Calculated properties

crystal; space group; case; method; surface energy γ [J/m2]
Co5B16(001) slab; Pmma, #51; NM calculation; r2SCAN; 2.62